| Formula | Space group | Case | Functional | Full-core-hole (FCH) Fe 1s photoabsorption cross section at the lowest-energy peak [Mb] |
|---|---|---|---|---|
| ZrNb$_3$Fe$_8$ | P$\bar{4}$m2 | element: Fe, hole: whole | r²SCAN, with a whole hole | 0.0318 |